Calculated properties

short-circuited Pt(111)/Hf₀.₅Zr₀.₅O₂(111)/Pt(111) capacitor with the film in the ferroelectric Pca2_1 phase, 6 cation planes thick, ordered alloy, fcc Pt strained to fit the film, abrupt single-domain model, polarization counted from cubic fluorite, with 1/2 O removed and 1/2 N added for each outermost cation at its top interface, polarized toward the top interface, at the interface that the polarization points away from / r2SCAN+rVV10 (remark: not checked against measurements; an electrode reconstructed) / number of contacts per unit area between film O and electrode Pt atoms 6.6 per nm² / closest O(film)···Pt(electrode) contact 2.01 angstrom / mean contact distance between the film's oxygen and the electrode's platinum atoms 2.11 angstrom / number of contacts per unit area between film Hf and electrode Pt atoms 15.5 per nm² / closest Hf(film)···Pt(electrode) contact 3.03 angstrom / mean contact distance between the film's hafnium and the electrode's platinum atoms 3.49 angstrom
MFM capacitor at 0 V (ferroelectric: tetragonal P4mm KNbO₃ (001), both electrodes: Pt (001)), 16 cation planes thick, ending in NbO2 below and KO above, fcc Pt strained to fit the film, abrupt single-domain model, polarized toward the top interface, reached by spontaneous reversal from the opposite polarity, at the interface that the polarization points toward / r2SCAN+rVV10 (remark: not checked against measurements) / number of contacts per unit area between film O and electrode Pt atoms 6.3 per nm² / closest O(film)···Pt(electrode) contact 2.23 angstrom / mean contact distance between the film's oxygen and the electrode's platinum atoms 2.23 angstrom / number of contacts per unit area between film K and electrode Pt atoms 31.7 per nm² / closest K(film)···Pt(electrode) contact 2.80 angstrom / mean contact distance between the film's potassium and the electrode's platinum atoms 3.50 angstrom